Computed values

Formula & Space group & System & Method & Remark & Result \\
\hline
YIn2Cu3O6 & C2/m, #12 & - & DFT (r2SCAN) & - & calculated E_g 1.4 eV \\
YScIn2N4 & Cmmm, #65 & - & DFT (PBEsol) & - & density of states within about 0.4 eV of the Fermi energy 0.020 states/eV per atom \\
sodium pertechnetate & I4_1/a, #88 & at 3 GPa & DFT (PBE) & doubtful & hole effective mass m_h* harmonically averaged over directions 3.018 mₑ \\
L12 Cu3Ag & Pm-3m, #221 & -2% (001) biaxial strain & AM05 & - & density of states within about 0.2 eV of the Fermi energy 0.270 states/eV per atom; strain energy E_s 5.006 meV atom⁻¹; average in-plane stress (tensile positive) -2.990 GPa \\